[DFT-HSE06] Ga2PAs in Pca21, (100) surface, 10.2 Å film: average nearest-neighbor distance ⟨dNN⟩ = 2.344 angstrom, film thickness t from the outermost nuclear positions = 8.911 angstrom, shortest nearest-neighbor distance = 2.268 angstrom
[HSE06+D3] AlAsSiS in #156, two-dimensional (2D) nanosheet, 2-layer-thick film: average nearest-neighbor distance ⟨dNN⟩ = 2.340 angstrom, distance between the outermost atomic planes = 12.51 angstrom, mean interlayer spacing ⟨d⟩ = 7.990 angstrom
[DFT-r2SCAN] WMo2Al8 in #12, (100) surface plane, 13.5 Å thin film: average nearest-neighbor distance ⟨dNN⟩ = 2.617 angstrom, film thickness t from the outermost nuclear positions = 12.95 angstrom, shortest nearest-neighbor distance = 2.538 angstrom
[DFT-r2SCAN] Ti2CoCu in P4mm, (110) surface, 8.6 Å film (remark: doubtful): average nearest-neighbor distance ⟨dNN⟩ = 2.442 angstrom, film thickness t from the outermost nuclear positions = 6.535 angstrom, shortest nearest-neighbor distance = 2.351 angstrom
[DFT-r2SCAN] Au5Ag2 in #15, (001) surface plane, 11.2 Å thin film: average nearest-neighbor distance ⟨dNN⟩ = 2.814 angstrom, film thickness t from the outermost nuclear positions = 10.29 angstrom, shortest nearest-neighbor distance = 2.756 angstrom
[DFT-HSE06] LaCuS2 in Pnma, (100) surface, 14.3 Å film: average nearest-neighbor distance ⟨dNN⟩ = 2.437 angstrom, film thickness t from the outermost nuclear positions = 12.88 angstrom, shortest nearest-neighbor distance = 2.297 angstrom
[DFT-r2SCAN] Sc3PTe in #11, (010) surface plane, 5.8 Å thin film: average nearest-neighbor distance ⟨dNN⟩ = 2.695 angstrom, film thickness t from the outermost nuclear positions = 4.097 angstrom, shortest nearest-neighbor distance = 2.564 angstrom
[DFT-r2SCAN] Heusler MgNi2In, (110) surface plane, 4.3 Å thin film: average nearest-neighbor distance ⟨dNN⟩ = 2.538 angstrom, film thickness t from the outermost nuclear positions = 2.838 angstrom, shortest nearest-neighbor distance = 2.515 angstrom
[DFT-r2SCAN] Au5Cu in #189, (10-10) surface plane, 12.7 Å thin film: average nearest-neighbor distance ⟨dNN⟩ = 2.747 angstrom, film thickness t from the outermost nuclear positions = 11.31 angstrom, shortest nearest-neighbor distance = 2.686 angstrom
[DFT-r2SCAN] B20 PdGa, (001) surface plane, 14.6 Å thin film: average nearest-neighbor distance ⟨dNN⟩ = 2.547 angstrom, film thickness t from the outermost nuclear positions = 12.88 angstrom, shortest nearest-neighbor distance = 2.510 angstrom
[DFT-r2SCAN] Ag2Cu7Al3 in #44, (010) surface plane, 16.6 Å thin film: average nearest-neighbor distance ⟨dNN⟩ = 2.556 angstrom, film thickness t from the outermost nuclear positions = 15.12 angstrom, shortest nearest-neighbor distance = 2.510 angstrom
[DFT-r2SCAN] Sr2Ag2NiO2Se2 in #139, (100) surface plane, 4.0 Å thin film: average nearest-neighbor distance ⟨dNN⟩ = 2.313 angstrom, film thickness t from the outermost nuclear positions = 8.033 angstrom, shortest nearest-neighbor distance = 1.952 angstrom
[DFT-r2SCAN] In2Ga2PSb3 in #156, (11-20) surface plane, 4.3 Å thin film: average nearest-neighbor distance ⟨dNN⟩ = 2.537 angstrom, film thickness t from the outermost nuclear positions = 3.114 angstrom, shortest nearest-neighbor distance = 2.300 angstrom
[DFT-PBEsol] In4AlP4As in #119, (100) surface plane, 4.1 Å thin film: average nearest-neighbor distance ⟨dNN⟩ = 2.446 angstrom, film thickness t from the outermost nuclear positions = 3.268 angstrom, shortest nearest-neighbor distance = 2.288 angstrom
[DFT-r2SCAN] Sc3Rh in #62, (001) surface plane, 9.0 Å thin film: average nearest-neighbor distance ⟨dNN⟩ = 2.647 angstrom, film thickness t from the outermost nuclear positions = 8.230 angstrom, shortest nearest-neighbor distance = 2.515 angstrom
[r²SCAN+rVV10] 14H-PbI2 in P3m1, sheet, 1 layer: average nearest-neighbor distance ⟨dNN⟩ = 3.238 angstrom, distance between the outermost atomic planes = 3.770 angstrom, cell parameter a = 4.559 angstrom
[DFT-r2SCAN] FeRh2Sn in I4/mmm, (100) surface, 6.1 Å film: average nearest-neighbor distance ⟨dNN⟩ = 2.632 angstrom, film thickness t from the outermost nuclear positions = 4.589 angstrom, shortest nearest-neighbor distance = 2.574 angstrom
[DFT-r2SCAN] Pt3Te2 in #155, (0001) surface plane, 10.6 Å thin film: average nearest-neighbor distance ⟨dNN⟩ = 2.661 angstrom, film thickness t from the outermost nuclear positions = 9.141 angstrom, shortest nearest-neighbor distance = 2.649 angstrom
[DFT-r2SCAN] In3Al2PSb4 in #160, (11-20) surface plane, 8.8 Å thin film: average nearest-neighbor distance ⟨dNN⟩ = 2.632 angstrom, film thickness t from the outermost nuclear positions = 7.676 angstrom, shortest nearest-neighbor distance = 2.310 angstrom
[DFT-PBEsol] SmCo2B2 in #139, (101) surface plane, 6.6 Å thin film: average nearest-neighbor distance ⟨dNN⟩ = 2.107 angstrom, film thickness t from the outermost nuclear positions = 5.294 angstrom, shortest nearest-neighbor distance = 1.882 angstrom
[DFT-PBEsol] Sr5AgZn4 in P4/mmm, (101) surface, 3.7 Å film: average nearest-neighbor distance ⟨dNN⟩ = 3.011 angstrom, film thickness t from the outermost nuclear positions = 3.885 angstrom, shortest nearest-neighbor distance = 2.567 angstrom
[DFT-PBEsol] Zr5MnSb2 in I4/mcm, (100) surface, 11.0 Å film: average nearest-neighbor distance ⟨dNN⟩ = 2.712 angstrom, film thickness t from the outermost nuclear positions = 9.271 angstrom, shortest nearest-neighbor distance = 2.464 angstrom
[DFT-r2SCAN] face-centered cubic Ru, (110) surface plane, 12.0 Å thin film: average nearest-neighbor distance ⟨dNN⟩ = 2.590 angstrom, film thickness t from the outermost nuclear positions = 10.41 angstrom, shortest nearest-neighbor distance = 2.537 angstrom
[DFT-r2SCAN] V3Au2 in #139, (110) surface plane, 4.3 Å thin film: average nearest-neighbor distance ⟨dNN⟩ = 2.444 angstrom, film thickness t from the outermost nuclear positions = 2.408 angstrom, shortest nearest-neighbor distance = 2.292 angstrom
[DFT-r2SCAN] BaMg2PtAu in #107, (100) surface plane, 6.6 Å thin film: average nearest-neighbor distance ⟨dNN⟩ = 2.805 angstrom, film thickness t from the outermost nuclear positions = 4.405 angstrom, shortest nearest-neighbor distance = 2.605 angstrom
[DFT-r2SCAN] YNb2Ru3 in #123, (110) surface plane, 4.4 Å thin film: average nearest-neighbor distance ⟨dNN⟩ = 2.580 angstrom, film thickness t from the outermost nuclear positions = 2.620 angstrom, shortest nearest-neighbor distance = 2.450 angstrom
[DFT-HSE06] Ca2VO4 in #55, (010) surface plane, 13.7 Å thin film: average nearest-neighbor distance ⟨dNN⟩ = 2.016 angstrom, film thickness t from the outermost nuclear positions = 12.52 angstrom, shortest nearest-neighbor distance = 1.799 angstrom
[DFT-PBEsol] PdNiF2 in #166, (11-20) surface plane, 5.7 Å thin film: average nearest-neighbor distance ⟨dNN⟩ = 2.065 angstrom, film thickness t from the outermost nuclear positions = 4.494 angstrom, shortest nearest-neighbor distance = 1.880 angstrom
[DFT-r2SCAN] AlGeP in #156, (11-20) surface plane, 9.8 Å thin film: average nearest-neighbor distance ⟨dNN⟩ = 2.357 angstrom, film thickness t from the outermost nuclear positions = 8.739 angstrom, shortest nearest-neighbor distance = 2.291 angstrom
[DFT-r2SCAN] La3RhSe2 in #139, (001) surface plane, 8.9 Å thin film: average nearest-neighbor distance ⟨dNN⟩ = 2.866 angstrom, film thickness t from the outermost nuclear positions = 6.199 angstrom, shortest nearest-neighbor distance = 2.640 angstrom
[DFT-PBEsol] Fe2Co2Ni in #107, (100) surface plane, 4.9 Å thin film: average nearest-neighbor distance ⟨dNN⟩ = 2.357 angstrom, film thickness t from the outermost nuclear positions = 3.891 angstrom, shortest nearest-neighbor distance = 2.288 angstrom
[r²SCAN+D3(BJ)] PtPdSe4 in #12, two-dimensional (2D) nanosheet, 2-layer-thick film: average nearest-neighbor distance ⟨dNN⟩ = 2.504 angstrom, distance between the outermost atomic planes = 7.859 angstrom, mean interlayer spacing ⟨d⟩ = 5.215 angstrom